At the r2SCAN with spin–orbit coupling level, monoclinic Ba₄GeBr₄ (C2/m) shows a SOC-induced valence-band spin splitting of 0.00 meV, a spin-splitting parameter α of the valence band of 0.00 eV Å, a spin-orbit-induced spin splitting in the conduction band of 0.00 meV and a spin-splitting coefficient αCB of 0.00 eV Å. According to r2SCAN with spin–orbit coupling, monoclinic C₈H₁₀Ag₂N₆O₄S (C2/c) has a SOC-induced valence-band spin splitting of 0.00 meV, a spin-splitting parameter α of the valence band of 0.00 eV Å, a spin-orbit-induced spin splitting in the conduction band of 0.00 meV and a spin-splitting coefficient αCB of 0.00 eV Å. According to r2SCAN with spin–orbit coupling, monoclinic K₃NaV₂O₇ (C2/m) has a SOC-induced valence-band spin splitting of 0.00 meV, a spin-splitting parameter α of the valence band of 0.00 eV Å, a spin-orbit-induced spin splitting in the conduction band of 0.00 meV and a spin-splitting coefficient αCB of 0.00 eV Å. According to r2SCAN with spin–orbit coupling, C13H18N8 (P-1) has a SOC-induced valence-band spin splitting of 0.00 meV, a spin-splitting parameter α of the valence band of 0.00 eV Å, a spin-orbit-induced spin splitting in the conduction band of 0.00 meV and a spin-splitting coefficient αCB of 0.00 eV Å. At the r2SCAN with spin–orbit coupling level, BaPbCl4 (P4/mmm) shows a SOC-induced valence-band spin splitting of 0.00 meV, a spin-splitting parameter α of the valence band of 0.00 eV Å, a spin-orbit-induced spin splitting in the conduction band of 0.00 meV and a spin-splitting coefficient αCB of 0.00 eV Å. According to r2SCAN with spin–orbit coupling, hexagonal ammonium chloride (P6₃mc) has a SOC-induced valence-band spin splitting of 0.00 meV and a spin-orbit-induced spin splitting in the conduction band of 0.00 meV. According to r2SCAN with spin–orbit coupling, norsethite barium magnesium carbonate (R3̄c) has a SOC-induced valence-band spin splitting of 0.00 meV, a spin-splitting parameter α of the valence band of 0.00 eV Å, a spin-orbit-induced spin splitting in the conduction band of 0.00 meV and a spin-splitting coefficient αCB of 0.00 eV Å. At the r2SCAN with spin–orbit coupling level, monoclinic RbLiWS₄ (P2₁/m) shows a SOC-induced valence-band spin splitting of 0.00 meV, a spin-splitting parameter α of the valence band of 0.00 eV Å, a spin-orbit-induced spin splitting in the conduction band of 0.00 meV and a spin-splitting coefficient αCB of 0.00 eV Å.